Simulation summary

LAK on r²SCAN geometries gives an O atom (bonded to 1 In and 3 Zn; to 1 In and 4 Zn without the defect; 2.91 Å from the defect) at an O vacancy holding one H (charge -1; as H on metal; the missing O was bonded to 2 In, 1 Ga and 1 Zn; nearest metals Zn at 1.9 Å, Ga at 2.0 Å, In at 2.1 Å, In at 2.4 Å and Ga at 3.4 Å) in amorphous oxide with a metal composition of In:Ga:Zn = 3:1:2 (remark: such values missed their lab check; a learned potential made the glass; it may ionize in a larger cell; metals trap two of the electrons, and in HSE06 such forms are almost never as stable as charge +1) a C_Q (e²qQ/h) of ¹⁷O of 1.50 MHz. PBE0-D3(BJ) gives the gas-phase reaction Ru(iPrCp)2 → Ru(iPrCp) + iPrCp a r_min(Ru–C), leaving ligand, reactant of 2.168 Å, a longest Ru–C distance to the leaving group in the reactant of 2.180 Å, a cumulative Wiberg-Mayer bond order of the leaving ligand to the remaining fragment of 1.72, a net Bader charge on the leaving group in the reactant of -0.30 e and a non-ZPE-corrected dissociation energy to fragments in their unrelaxed geometries of 628 kJ mol⁻¹.